## VWSn₂ (P3̄m1)
r2SCAN meta-GGA results
formation energy: 0.02 eV atom⁻¹

## BiCr₂O₅ (P2₁/c)
r2SCAN meta-GGA results
formation energy: -1.99 eV atom⁻¹

## Cu3(AsO4)2 (P-1)
r²SCAN+rVV10 results
calculated density: 5.18 g cm⁻³
crystal binding energy relative to isolated atoms: 4.29 eV atom⁻¹
experimental value: Cu3(AsO4)2 (lammerite, P21/c): density = 5.18 g/cm³

## K2VO(SeO4)2 (P212121)
r²SCAN+U+rVV10 results
remark: the magnetic order is undecided
magnetization M: 0.07 μ_B/atom

## LiMn₂FeTe₄ (I4̄2m)
r²SCAN+rVV10 results
bulk modulus B0: 37 GPa

## CaCuSnS₂ (P4/nmm)
r2SCAN meta-GGA results
formation energy: -0.97 eV atom⁻¹

## MnCo₃NiAl₄ (Cmmm), (100) facet
r2SCAN meta-GGA results
surface energy γ: 2.04 J/m²

## chalcopyrite zinc tin nitride
DFT (PBEsol) results
bulk modulus B0: 148 GPa

## Au₃BO₄ (C2)
r2SCAN meta-GGA results
magnetization M: 0.00 μ_B/atom

## BaPd3Si5 (C2)
r2SCAN meta-GGA results
calculated density: 5.72 g cm⁻³
decomposition energy (negative if stable): 47 meV atom⁻¹
crystal binding energy relative to isolated atoms: 4.68 eV atom⁻¹
total DOS at the Fermi energy: 0.26 per eV per atom

## RhOSe (P3̄m1)
r²SCAN+rVV10 results
calculated density: 6.69 g cm⁻³
decomposition energy (negative if stable): 313 meV atom⁻¹
crystal binding energy relative to isolated atoms: 4.24 eV atom⁻¹
total DOS at the Fermi energy: 0.05 per eV per atom

## Sr₂RhO₅ (Pnma)
r2SCAN meta-GGA results
maximum local moment m_max: 1.15 μ_B
magnetisation μ0M: 0.00 T
energy gain of the FM state over the most stable alternative spin configuration: -15 meV per magnetic atom